Nb4GaC2As (No. 187) / DFT (r2SCAN) / atomic volume 14 A^3/atom
Zr3MnAl3Si2 (P-62m) / DFT (r2SCAN) / atomic volume 17 A^3/atom
Ba3PaRu2O9 (No. 164) / DFT (r2SCAN) / atomic volume 14 A^3/atom
RbNp2Br11 (No. 72) / r2SCAN+U / atomic volume 44 A^3/atom